Computed values

| Formula | Symmetry | Case | Theory | Result |
|---|---|---|---|---|
| scheelite-type KO$_4$Tc | - | - | PBEsol | elastic modulus C$_{33}$ 35.07 GPa; elastic modulus C$_{44}$ 13.51 GPa; Poisson's ratio (Voigt–Reuss–Hill average) 0.276; polycrystalline longitudinal elastic wave velocity v$_l$ 3.390 km/s; S-wave velocity of the polycrystalline material 1.885 km/s; θ$_D$^el 244.2 K |
| tetragonal C$_2$HfTa | P4/nmm, tetragonal | - | r2SCAN | elastic modulus C$_{33}$ 646.6 GPa; elastic modulus C$_{44}$ 205.2 GPa; Poisson's ratio (Voigt–Reuss–Hill average) 0.193; polycrystalline longitudinal elastic wave velocity v$_l$ 6.587 km/s; S-wave velocity of the polycrystalline material 4.063 km/s; θ$_D$^el 587.2 K |
| Ta2WN3 | P-6 | - | PBEsol | elastic modulus C$_{33}$ 626.9 GPa; elastic modulus C$_{44}$ 163.6 GPa; Drude ħω_p (rms average over x, y and z) 4.417 eV; bare in-plane plasma frequency ω$_p$,ab 4.577 eV; Drude plasma frequency for light polarized along c 4.078 eV; directionally averaged resistivity–mean free path product 12.73 10⁻¹⁶ Ω m² |
| trigonal AgAuPd$_2$Sn | P3m1, trigonal | - | PBEsol | elastic modulus C$_{33}$ 214.8 GPa; elastic modulus C$_{44}$ 19.02 GPa; Drude ħω_p (rms average over x, y and z) 6.257 eV; bare in-plane plasma frequency ω$_p$,ab 6.601 eV; Drude plasma frequency for light polarized along c 5.504 eV; directionally averaged resistivity–mean free path product 10.54 10⁻¹⁶ Ω m² |
| ilmenite-type O$_3$SiZn | - | - | PBEsol | elastic modulus C$_{33}$ 310.4 GPa; elastic modulus C$_{44}$ 27.31 GPa; Poisson's ratio (Voigt–Reuss–Hill average) 0.350 |
| GaBP2 | R3m | +3% biaxial strain in the (0001) plane | PBE+D3(BJ) | elastic modulus C$_{33}$ 253.6 GPa; elastic modulus C$_{44}$ 71.73 GPa; E$_{strained}$ − E$_{unstrained}$ 19.53 meV/atom; mean in-plane normal stress in the tension-positive convention 6.327 GPa; Poisson's ratio (Voigt–Reuss–Hill average) 0.173 |
| tetragonal CN$_3$NbTi$_3$ | P4mm, tetragonal | - | PBEsol | elastic modulus C$_{33}$ 682.9 GPa; elastic modulus C$_{44}$ 163.5 GPa; Poisson's ratio (Voigt–Reuss–Hill average) 0.232; polycrystalline longitudinal elastic wave velocity v$_l$ 9.555 km/s; S-wave velocity of the polycrystalline material 5.648 km/s; θ$_D$^el 871.3 K |
| rhombohedral ClO$_3$Rb | R3m, rhombohedral | - | PBEsol | elastic modulus C$_{33}$ 15.09 GPa; elastic modulus C$_{44}$ 11.25 GPa; Poisson's ratio (Voigt–Reuss–Hill average) 0.254; polycrystalline longitudinal elastic wave velocity v$_l$ 3.026 km/s; S-wave velocity of the polycrystalline material 1.738 km/s; θ$_D$^el 222.4 K |
| tetragonal CHfN$_2$Ti$_2$ | I4/mmm, tetragonal | - | r2SCAN | elastic modulus C$_{33}$ 619.3 GPa; elastic modulus C$_{44}$ 188.0 GPa; Drude ħω_p (rms average over x, y and z) 6.238 eV; bare in-plane plasma frequency ω$_p$,ab 6.036 eV; Drude plasma frequency for light polarized along c 6.624 eV; directionally averaged resistivity–mean free path product 8.500 10⁻¹⁶ Ω m² |
| tetragonal AuPdSn | I4/mmm, tetragonal | - | PBE | elastic modulus C$_{33}$ 188.2 GPa; elastic modulus C$_{44}$ 15.08 GPa; Poisson's ratio (Voigt–Reuss–Hill average) 0.395; polycrystalline longitudinal elastic wave velocity v$_l$ 3.373 km/s; S-wave velocity of the polycrystalline material 1.405 km/s; θ$_D$^el 175.7 K |
| trigonal ordered Ge$_{0.25}$Si$_{0.75}$ | P3m1, trigonal | -1% biaxial strain in the (0001) plane | PBEsol | elastic modulus C$_{33}$ 208.1 GPa; elastic modulus C$_{44}$ 45.99 GPa; E$_{strained}$ − E$_{unstrained}$ 2.831 meV/atom; mean in-plane normal stress in the tension-positive convention -2.227 GPa; Poisson's ratio (Voigt–Reuss–Hill average) 0.237; polycrystalline longitudinal elastic wave velocity v$_l$ 7.338 km/s |
| trigonal GeMgN$_2$ | P3m1, trigonal | - | PBEsol | elastic modulus C$_{33}$ 275.2 GPa; elastic modulus C$_{44}$ 53.99 GPa; Poisson's ratio (Voigt–Reuss–Hill average) 0.279; polycrystalline longitudinal elastic wave velocity v$_l$ 7.310 km/s; S-wave velocity of the polycrystalline material 4.049 km/s; θ$_D$^el 586.8 K |
| tetragonal CMoTi | I4$_1$md, tetragonal | - | PBEsol | elastic modulus C$_{33}$ 290.4 GPa; elastic modulus C$_{44}$ 98.78 GPa; Drude ħω_p (rms average over x, y and z) 3.011 eV; bare in-plane plasma frequency ω$_p$,ab 3.274 eV; Drude plasma frequency for light polarized along c 2.400 eV; directionally averaged resistivity–mean free path product 13.75 10⁻¹⁶ Ω m² |
| tetragonal LuPd$_2$Si$_2$ | I4/mmm, tetragonal | - | PBEsol | elastic modulus C$_{33}$ 245.7 GPa; elastic modulus C$_{44}$ 65.60 GPa; Poisson's ratio (Voigt–Reuss–Hill average) 0.342; polycrystalline longitudinal elastic wave velocity v$_l$ 4.902 km/s; S-wave velocity of the polycrystalline material 2.403 km/s; θ$_D$^el 317.2 K |
| tetragonal MgSe$_3$Zn$_2$ | I$\bar{4}$m2, tetragonal | - | WC | elastic modulus C$_{33}$ 73.45 GPa; elastic modulus C$_{44}$ 25.05 GPa; Poisson's ratio (Voigt–Reuss–Hill average) 0.344; polycrystalline longitudinal elastic wave velocity v$_l$ 4.272 km/s; S-wave velocity of the polycrystalline material 2.081 km/s; θ$_D$^el 240.8 K |
| trigonal GaHSiSr | P3m1, trigonal | - | PBEsol | elastic modulus C$_{33}$ 66.36 GPa; elastic modulus C$_{44}$ 44.63 GPa; Poisson's ratio (Voigt–Reuss–Hill average) 0.180; polycrystalline longitudinal elastic wave velocity v$_l$ 5.211 km/s; S-wave velocity of the polycrystalline material 3.256 km/s; θ$_D$^el 407.3 K |